With DFT (r2SCAN), we obtain for the (110) surface of SrCd in Pm-3m a work function of 2.84 eV.
With r2SCANh, we obtain for strontium tungsten oxide (SrW2O6) in C2/m a calculated band gap of 2.41 eV.
With r2SCAN, of the electrons alone, at long wavelengths, we obtain for scandium zirconium oxide (Sc2Zr5O13) in R3 a birefringence of 0.005 and a refractive index of 2.211.
With DFT (PBEsol), we obtain for the Ti-Bi compound Ti2Bi in I4/mmm a formation energy of -0.19 eV/atom.
Calculations on LiCrP2O7 in C2 with Boltzmann equation in r2SCAN+U (remark: without scattering by spins) yield a ratio of the best direction's lattice thermal conductivity to the worst's at 300 K by the Boltzmann equation in r2SCAN+U of 1.64, a lattice thermal conductivity in its worst direction at 300 K by the Boltzmann equation in r2SCAN+U of 2.58 W/(m K) and a mean lattice thermal conductivity in r2SCAN+U at 300 K of 3.27 W/(m K).
With DFT (r2SCAN), we obtain for the Ti-Nb-Mo compound Ti2Nb8Mo in C2/m a bulk modulus of 168 GPa.
With DFT (r2SCAN), we obtain for the (0001) surface of SnV2O6 in P-31m a work function of 5.03 eV.
With Boltzmann equation in r2SCAN, we obtain for calcium palladium oxide (Ca4PdO6) in R-3c a share of the lattice thermal conductivity that is tunnelling between modes at 300 K by the Boltzmann equation in r2SCAN of 13.84 %, a ratio of the best direction's lattice thermal conductivity to the worst's at 300 K by the Boltzmann equation in r2SCAN of 1.57, a lattice thermal conductivity in its worst direction at 300 K by the Boltzmann equation in r2SCAN of 3.46 W/(m K), a mean width of the phonons, as a share of their frequency, at 300 K by the Boltzmann equation in r2SCAN of 2.05 % and a mean lattice thermal conductivity in r2SCAN at 300 K of 4.13 W/(m K).
With Boltzmann equation in r2SCAN, we obtain for bismuth magnesium iron oxide (BiMg2FeO6) in R3 a share of the lattice thermal conductivity that is tunnelling between modes at 300 K by the Boltzmann equation in r2SCAN of 3.45 % and a mean width of the phonons, as a share of their frequency, at 300 K by the Boltzmann equation in r2SCAN of 1.53 %.
With r2SCAN+rVV10, we obtain for indium sulfide (In3S2) in R-3m a formation energy of -0.50 eV/atom.
Calculations on Mg(OH)Cl in P63mc with HSE06+D3 yield a volume of 12.3 Å³/atom.
With r2SCAN+rVV10, we obtain for Er2TeSe in R-3m a volume of 25.2 Å³/atom.
With DFT (r2SCAN), we obtain for hafnium germanide (Hf2Ge) in I4/mcm a root-mean-square Fermi velocity of 5.09 10⁵ m/s.
With linear response in r2SCAN, we obtain for Zr4Zn2O in P4/mmm an electron-phonon coupling λ of 0.45.
With r2SCAN's bands fitted to HSE06's (without spin-orbit coupling), we obtain for Cd4ZnTe5 in R3m (temperature: 600, bands: hse06, doping: 21) a band gap of the bands used, in HSE06, negative for an overlap of 1.59 eV.
Calculations on SrMgCr(PO4)2 in P-1 with hybrid DFT (HSE06) (remark: with a line 85% as strong at 1070 cm⁻¹) yield a frequency of the strongest infrared line in HSE06 of 1020 cm⁻¹.
Calculations on MoSi2-type Ti2Zn with DFT (PBEsol) yield a resistivity at 300 K of 46.3 μΩ cm.
With hybrid DFT (HSE06), we obtain for aluminum telluride (AlTe) in P63/mmc a magnetic moment of 0.00 μB/atom.
With DFT (r2SCAN), we obtain for the Cr-Ru compound CrRu3 in P63/mmc a magnetic moment of 0.20 μB/atom.
With r2SCAN+rVV10, we obtain for lithium tantalum oxide (Li2Ta4O11) in R-3c a magnetic moment of 0.00 μB/atom.
Calculations on Ag2HgSiTe4 in I-4 with HSEsol yield a calculated band gap of 1.16 eV.
With G0W0 with the Bethe-Salpeter equation (from r2SCAN), we obtain for TlNbTeO6 in Ima2 an energy of the lowest direct exciton by G0W0 and the Bethe-Salpeter equation of 4.17 eV and a calculated binding energy of the exciton that the optical gap counts of 0.73 eV.
With r2SCAN+rVV10, we obtain for gallium aluminum phosphide (Ga3AlP4) in I-42m a shear modulus of 56 GPa and a Young's modulus of 139 GPa.
With hybrid DFT (HSE06), we obtain for SrYCuS3 in Pnma a calculated least direct gap of 2.23 eV.
With r2SCAN+rVV10, we obtain for gallium aluminum phosphide (GaAl2P3) in Cc a bulk modulus of 91 GPa.
With DFT (r2SCAN), we obtain for body-centered cubic V a density of 6.38 g/cm³, an energy above competing phases of 0 meV/atom, a cohesive energy of 4.67 eV/atom and a states at Fermi level of 1.67 per eV per atom. Measurements on it find a density of 6.1 g/cm³ (bcc) and a cohesive energy of 5.31 eV per atom.
With DFT (r2SCAN), we obtain for CrP2O7 in P21 a formation energy of -2.25 eV/atom.
Calculations on Na3Nb4O12 in P1 with DFT (r2SCAN) yield a volume of 12.6 Å³/atom.
With hybrid DFT (HSE06), we obtain for post-perovskite CaPtO3 a lattice thermal conductivity in HSE06 at 300 K in the best direction of 47.44 W/(m K).
Calculations on Sc3AsTe3 in P21/m with hybrid DFT (HSE06) yield a calculated band gap of 0.00 eV.
With phonons at Γ and the response to a field (r2SCAN), we obtain for copper indium aluminum selenide (Cu2InAlSe4) in I-4 a static permittivity, as AMSET was given it of 11.0 and a polar phonon's effective energy of 28 meV.
Calculations on Ba2GeAs2 in P21/c with Boltzmann equation in r2SCAN yield a share of the lattice thermal conductivity that is tunnelling between modes at 300 K by the Boltzmann equation in r2SCAN of 8.30 %, a ratio of the best direction's lattice thermal conductivity to the worst's at 300 K by the Boltzmann equation in r2SCAN of 1.15, a lattice thermal conductivity in its worst direction at 300 K by the Boltzmann equation in r2SCAN of 1.41 W/(m K), a mean width of the phonons, as a share of their frequency, at 300 K by the Boltzmann equation in r2SCAN of 1.44 % and a mean lattice thermal conductivity in r2SCAN at 300 K of 1.5 W/(m K).